Simulation summary

p(2×2)-reconstructed Si(100) slab (initially adsorbate-free, tilted dimers) with HF added at an areal density of 6.8 nm⁻², recoil ejection of SiF3 from the surface, whole SiF3 group kicked along the outward surface normal, 1 Si–Si bond to the surface, group's Si atom 1.17 Å below the topmost atom, 1.18 nm² cell, 0 K
functional: PBEsol on r2SCAN geometries
remark: the same calculation in r2SCAN missed its lab check on differences between elements' cohesive energies
frozen-atom removal energy (to take neutral SiF3 far away with every atom frozen): 3.19 eV

H-terminated Si0.5Ge0.5(100)-(2×1) (one H per dimer atom) after addition of 4.9 HCl per nm², recoil ejection of GeH2 from the surface, kick along the outward normal to the group GeH2 as a whole, which has 1 Ge-Si and 1 Ge-Ge bonds to the surface and whose Ge lies 3.36 Å below the highest atom, 1.22 nm² cell at 0 K
functional: HSE06 on r2SCAN geometries
remark: not checked against measurements
frozen-atom removal energy (to take neutral GeH2 far away with every atom frozen): 4.36 eV